r2SCAN+rVV10 run on a 4-atom Mn cluster on monolayer h-BN, lowest flat-lying form (remark: the flat form may be barely stable, or a saddle; its magnetic state differs between methods) finished: shortest intracluster Mn–Mn distance = 2.66 angstrom, d_min(N_surf) = 3.09 angstrom, total Bader charge of the cluster = 0.15 e, Σm_Hirshfeld over the cluster atoms (spin only) = 19.6 Bohr magnetons, binding energy of the cluster to the surface, relative to the free cluster in the same frozen geometry (positive if bound) = 0.64 eV
r2SCAN+rVV10 run on supported Mn_5 cluster on a single layer of WS₂, lowest-energy 3D or upright configuration finished: shortest intracluster Mn–Mn distance = 2.50 angstrom, d_min(S_surf) = 2.22 angstrom, total Bader charge of the cluster = 1.81 e, Σm_Hirshfeld over the cluster atoms (spin only) = 1.8 Bohr magnetons, binding energy of the cluster to the surface, relative to the free cluster in the same frozen geometry (positive if bound) = 2.64 eV
r2SCAN+rVV10 run on 4 Mn atoms clustered on an α-cristobalite SiO₂(101) surface having 4.9 single surface hydroxyls (one OH per Si) per nm², most stable of the structures adsorbed flat (remark: its magnetic state differs between methods) finished: shortest intracluster Mn–Mn distance = 2.60 angstrom, d_min(O_surf) = 2.28 angstrom, total Bader charge of the cluster = 0.24 e, Σm_Hirshfeld over the cluster atoms (spin only) = 19.7 Bohr magnetons, binding energy of the cluster to the surface, relative to the free cluster in the same frozen geometry (positive if bound) = 1.00 eV
r2SCAN+rVV10 run on Mn_5 cluster on the clean m-HfO₂(-111) surface, most stable of the structures adsorbed flat (remark: its magnetic state differs between methods) finished: shortest intracluster Mn–Mn distance = 2.58 angstrom, d_min(O_surf) = 1.95 angstrom, total Bader charge of the cluster = 1.14 e, Σm_Hirshfeld over the cluster atoms (spin only) = 21.5 Bohr magnetons, binding energy of the cluster to the surface, relative to the free cluster in the same frozen geometry (positive if bound) = 6.15 eV
r2SCAN+rVV10 run on 5-atom Mn cluster on the Cu(111) surface, most stable of the structures adsorbed flat finished: shortest intracluster Mn–Mn distance = 2.68 angstrom, d_min(Cu_surf) = 2.42 angstrom, total Bader charge of the cluster = 1.78 e, Σm_Hirshfeld over the cluster atoms (spin only) = 4.8 Bohr magnetons, binding energy of the cluster to the surface, relative to the free cluster in the same frozen geometry (positive if bound) = 9.95 eV
GGA-PBEsol run on Mn3 cluster adsorbed on the bare (100) surface of distorted cubic TaN, lowest-energy 3D or upright configuration (remark: a soft, vacancy-free slab, unlike the real crystal) finished: shortest intracluster Mn–Mn distance = 2.20 angstrom, d_min(N_surf) = 1.98 angstrom, total Bader charge of the cluster = 0.16 e, Σm_Hirshfeld over the cluster atoms (spin only) = 8.7 Bohr magnetons, binding energy of the cluster to the surface, relative to the free cluster in the same frozen geometry (positive if bound) = 4.65 eV
r2SCAN+rVV10 run on adsorbed manganese cluster of 3 atoms on clean AlN(10-10), most stable of the structures adsorbed flat (remark: the flat form isn't level) finished: shortest intracluster Mn–Mn distance = 2.64 angstrom, d_min(N_surf) = 2.13 angstrom, total Bader charge of the cluster = 0.90 e, Σm_Hirshfeld over the cluster atoms (spin only) = 4.5 Bohr magnetons, binding energy of the cluster to the surface, relative to the free cluster in the same frozen geometry (positive if bound) = 6.09 eV